Computed values

Calculations on ordered Ba$_{0.75}$Sr$_{0.25}$O (space group Pm$\bar{3}$m, No. 221) with SCAN (remark: doubtful: it includes the strain energy of another functional's geometry) yield a formation energy referenced to the Fm$\bar{3}$m phases of BaO and SrO of 41.08 meV/atom.